According to PET-OMAD-S (machine-learned potential), rhombohedral Ge2SbScTe5 [R3m] (remark: doubtful: it includes the strain energy of another functional's geometry) has an energy of formation of -0.39 eV per atom.

According to PET-MAD-S 1.6 (machine-learned potential), SnSi6C7 [R3m] has an energy of formation of -0.09 eV per atom.

According to DFT-LDA, tetragonal MgO4Sn3 [P4mm] (remark: doubtful: it includes the strain energy of another functional's geometry) has an energy of formation of -1.58 eV per atom.

At the SevenNet-0 (machine-learned potential) level, PdNiZn2 [P4/mmm] shows an energy of formation of -0.41 eV per atom.

According to MACE-MPA-0 (machine-learned potential), InScO3 [R32] has an energy of formation of -2.68 eV per atom.

At the PET-OMat-S (machine-learned potential) level, cubic GaPbV6 [Pm-3] shows an energy of formation of 0.04 eV per atom.

At the DFT (PBEsol) level, Sr2MnReO6 [Fm-3m] (remark: doubtful) shows an energy of formation of -2.29 eV per atom.

At the DFT (PBEsol) level, orthorhombic AlAsGa4P4 [Imm2] shows an energy of formation of -0.41 eV per atom.

At the SevenNet-0 (machine-learned potential) level, trigonal CoInNi [P3m1] shows an energy of formation of 0.11 eV per atom.

At the DFT (PBE) level, monoclinic GeOsV [Cm] shows an energy of formation of -0.12 eV per atom.

According to PET-MAD-S 1.6+D3(BJ) (machine-learned potential), rhombohedral ordered In0.8Ga0.2N [R3m] has an energy of formation of -0.22 eV per atom.

At the DFT (PBE) level, tetragonal BaO6PbSn2 [P4/mmm] shows an energy of formation of -1.74 eV per atom.

According to DFT (PBEsol), tetragonal AsOSbZn [P4/nmm] has an energy of formation of -0.53 eV per atom.

At the DFT (PBEsol) level, TlBiCl4 [Cmmm] shows an energy of formation of -0.99 eV per atom.

According to rVV10, triclinic CoCuH4O4 [P-1] has an energy of formation of -0.87 eV per atom.

At the r2SCAN meta-GGA level, Sn3Si5 [Cmm2] shows an energy of formation of 0.16 eV per atom.

At the revPBE level, orthorhombic CuIrMo2 [Pmm2] (remark: doubtful: it includes the strain energy of another functional's geometry) shows an energy of formation of -0.03 eV per atom.

At the DFT (PBEsol) level, tetragonal IOPSb2 [P4/nmm] shows an energy of formation of -0.54 eV per atom.

At the SCAN level, orthorhombic Ga2ScV [Pmmm] (remark: doubtful: it includes the strain energy of another functional's geometry) shows an energy of formation of -0.42 eV per atom.

According to r2SCAN meta-GGA, rhombohedral CdGe2O6Zn [R3] has an energy of formation of -1.68 eV per atom.

When CdCl2 (C19, R-3m) is measured, the formation enthalpy is -391.5 kJ/mol, or -1.353 eV/atom (298.15 K). According to PBEsol+D3(BJ), trigonal CdCl2 [P-3m1] (remark: doubtful: it includes the strain energy of another functional's geometry) has an energy of formation of -1.18 eV per atom.

At the r2SCAN meta-GGA level, orthorhombic C4MoTaW2 [Amm2] shows an energy of formation of -0.23 eV per atom.

According to DFT (PBE), orthorhombic O5Sb2Si [Cmc21] has an energy of formation of -1.77 eV per atom.

At the MACE-MPA-0+D3(BJ) (machine-learned potential) level, SnAl2HfO6 [P4/mmm] shows an energy of formation of -2.70 eV per atom.